| Compound | Symmetry | Theory | net magnetic moment μ [μB per atom] |
|---|---|---|---|
| Ti16MnC8As7 | P-6m2 | r2SCAN | 0.00 |
| PaSc$_2$ | R-3m | r2SCAN | 0.00 |